Simulation summary

When CaRhB4 (Cmmm) is calculated with r2SCAN, the Vzz at the Ca nucleus is 0.72 ×10²¹ V/m², the EFG asymmetry parameter η at the Ca site is 0.21, the Ca NQCC (absolute value) is 0.713 MHz, the Ca NQR frequency ν_NQR (highest line) is 0.152 MHz, the Vzz at the Rh nucleus is 7.95 ×10²¹ V/m² and the EFG asymmetry parameter η at the Rh site is 0.36. When NaTlTcBr6 (P-31c) is calculated with r2SCAN+rVV10, the Vzz at the Tc nucleus is -0.088 ×10²¹ V/m², the EFG asymmetry parameter η at the Tc site is 0.32, the Tc NQCC (absolute value) is 0.274 MHz, the Tc NQR frequency ν_NQR (highest line) is 0.045 MHz, the Vzz at the Br nucleus is 33.5 ×10²¹ V/m² and the EFG asymmetry parameter η at the Br site is 0.20. When TiTaPdCu (P4mm) is calculated with r2SCAN, the Vzz at the Cu nucleus is -1.00 ×10²¹ V/m², the EFG asymmetry parameter η at the Cu site is 0.00, the Cu NQCC (absolute value) is 5.34 MHz and the Cu NQR frequency ν_NQR (highest line) is 2.67 MHz. When Na3ScSb2Se6 (C2/m) is calculated with r2SCAN+rVV10, the Vzz at the Sc nucleus is 0.29 ×10²¹ V/m², the EFG asymmetry parameter η at the Sc site is 0.33, the Sc NQCC (absolute value) is 1.54 MHz, the Sc NQR frequency ν_NQR (highest line) is 0.327 MHz, the Vzz at the Sb nucleus is -0.33 ×10²¹ V/m² and the EFG asymmetry parameter η at the Sb site is 0.65.